DFT results

ωB97X-D3(BJ) gives the gas-phase formation of Hf(C$_{2}$H$_{5}$)I$_{3}$ and Al(C$_{2}$H$_{5}$)$_{2}$I from HfI$_{4}$ and Al(C$_{2}$H$_{5}$)$_{3}$ via ligand exchange a reacting Hf-I bond length in reactant 1 of 2.64 angstrom, a Mayer bond order of the reacting Hf-I bond in the first reactant of 1.26, a Hirshfeld partial charge on the Hf atom of the first reactant of 0.39 e, a length of the aluminum–carbon bond that reacts in the second reactant of 1.96 angstrom, a Mayer's bond order for the reacting aluminum-carbon bond in the second-listed reactant of 1.03 and a Hirshfeld charge on Al in the second reactant of 0.57 e.